Computed values

## ordered PbTe$_{0.75}$S$_{0.25}$ [Pm$\bar{3}$m]
r2SCAN meta-GGA results
ρ: 7.805 g/cm3
average distance from each atom to its closest neighbor: 3.210 Å
lattice parameter a: 6.420 Å
average bond length from Te to its 6 closest atoms: 3.210 Å
average bond length from S to its 6 closest atoms: 3.210 Å

## TiAl$_{4}$ [C2/m], (1 0 0) face, t$_{film}$ = 10.8 Å
r2SCAN+rVV10 results
near-Fermi-level density of states (DOS, window half-width ≈ 0.2 eV): 0.481 states/eV per atom

## SnZnSe$_{2}$ [R3m]
PBE+D3(BJ) results
harmonic mean of the directional hole effective masses: 0.346 m_0

## LaPt$_{3}$Ga$_{2}$ [P6/mmm], Al dopant on a Ga site, 25% Al doping
r2SCAN meta-GGA results
lattice parameter a: 5.632 Å
c: 3.990 Å
mean distance between the dopant and its 6 nearest neighbours: 2.557 Å
ΔV/V (per-atom volumes): -0.183 %